We ran RPBE on Ti at the Σ5 (210)[001] symmetric tilt grain boundary in fcc Ir (one solute atom per 0.83 nm²) (remark: the same calculation in r2SCAN missed its lab check) and found that its ΔE_seg for the most stable segregation site, bulk Ir substitutional reference (negative = attractive) is -0.11 eV. When C–H bond scission of adsorbed CH to C* and H* on Pt(111) is calculated with optB88-vdW//rev-vdW-DF2 (remark: the same calculation in rev-vdW-DF2 missed its lab check), the activation energy from the adsorbed reactant is 1.30 eV. When an Mo atom inserted into amorphous SiOCN containing 11% H (q = +1, mean over supercells) is calculated with DD-PBE0 on r²SCAN geometries (remark: not checked against measurements; the glass is a bond-switching model; an electronic state is unsure; a lower path may be missing), the barrier for 10 Å migration out of its deepest site is 2.05 eV. We ran RPBE//r²SCAN+rVV10 on the reaction Cl* + H* → HCl(g) (recombinative desorption) at two neighbouring atoms of a step's edge (Si-Cl and Si-H) on 4H-SiC(000-1) with bilayer-height steps and H termination away from the reaction site (A = 2.62 nm² per surface cell) (remark: r2SCAN+rVV10 missed its lab check on barriers; a spin crossing wasn't calculated; no saddle was found) and found that its forward activation energy is 3.45 eV. When a complex of a Sn dopant on a Si site and an interstitial H atom in quartz (silicon dioxide) (P3221, No. 154) (charge 0, spin 1/2, about C1 symmetry, nucleus: Sn with 3 O at 1.94 to 2.01 Å, part of the defect and with the most spin) is calculated with PBEsol on HSE06 geometries, the spin density integrated over the atom's Voronoi cell is 0.448 electrons. When GaAs (F-43m) (under a constant hydrostatic pressure of 8 GPa, in tension along [111], other stresses relaxed, stress and strain counted from the hydrostatic state) is calculated with RPBE (remark: not checked against measurements), the ideal tensile strength σ_ideal at the first Cauchy stress maximum is 18.8 GPa and the critical engineering strain ε_c at peak tensile stress is 21.3 %. When an O atom (bonded to 4 In at 2.12 to 2.35 Å) in amorphous In-Ga oxide (In:Ga = 3:1) (defect-free, quenched sample 1) is calculated with LAK on r²SCAN geometries (remark: such values missed their lab check; a learned potential made the glass; the sign means little, as η is near 1), the NQCC C_Q for ¹⁷O is 1.74 MHz. When a surface Ga atom (bonded to 3 O, and to O of the adsorbate; 1.2 Å below the adsorbate-free surface's top heavy atom) beside intact adsorbed Si(OEt)4 on InGaZnO4 (amorphous, 6.9 surface OH per nm²) (0.86 nm⁻² coverage) is calculated with PBEsol ΔSCF on r²SCAN+rVV10 geometries (remark: its lab check passed, but had no case like this; one small patch, and a learned potential made the glass; the surface is metastable, as it has a lower form; partly dissociated, with a bond stretched by over 18%; a bond of the surface opens), the E_B(Ga 2p3/2) − E_B(substrate Ga 2p3/2) is 0.51 eV. When an O atom (neighbours Ga at 1.89 Å (which has 5 O), In at 2.11 Å (4 O), In at 2.42 Å (6 O), In at 2.61 Å (6 O); 2.82 Å from the defect) at an O vacancy holding one H (charge -1; as H on metal; the missing O was bonded to 2 In, 1 Ga and 1 Zn; nearest metals In at 1.8 Å, In at 1.9 Å, In at 2.7 Å, In at 3.3 Å and Ga at 3.6 Å) in amorphous oxide with a metal composition of In:Ga:Zn = 5:1:3 is calculated with r²SCAN ΔSCF (remark: not checked against measurements; a learned potential made the glass; it may ionize in a larger cell; metals trap two of the electrons, and in HSE06 such forms are almost never as stable as charge +1; without the cell's charged background, about 0.2 eV higher per unit of positive charge), the O 1s XPS binding energy shift vs. the mean over O atoms in the defect-free film is -1.11 eV. When Si on Hf's site next to a vacancy of Hf in monoclinic HfO2 (P21/c) (in its lowest form at each charge) is calculated with HSE06 (remark: not checked against measurements), the relaxation volume in charge state -3 with the Fermi level at the valence band maximum is 7.2 Å3 and the trace of the relaxation volume tensor for q = -3, E_F at the CBM is 7.0 Å3. We ran ωB97M(2)//PBE0-D3(BJ) on the gas-phase reaction TeH(SiMe3) → TeH + SiMe3 (remark: spin-orbit coupling is treated only roughly) and found that its bond dissociation enthalpy (BDE) at 298 K is 290.8 kJ mol⁻¹. When the reaction CH3* + H* → CH4(g) (recombinative desorption) at two neighbouring top atoms (B-CH3 and Ga-H) on (0001) surface of GaN, hydrogen-terminated away from the reaction site (three-quarters of the surface atoms H-terminated, A = 1.05 nm² per cell) is calculated with transition-state theory on ωB97M-V//r²SCAN+rVV10 (remark: r2SCAN+rVV10 missed its lab check on barriers), the decadic logarithm of the kinetic constant in 1/s for an intermediate crossing the barrier at 700 °C is -0.5, the decadic logarithm of the kinetic constant in 1/s for an intermediate crossing the barrier at 900 °C is 1.9 and the decadic logarithm of the kinetic constant in 1/s for an intermediate crossing the barrier at 1100 °C is 3.6.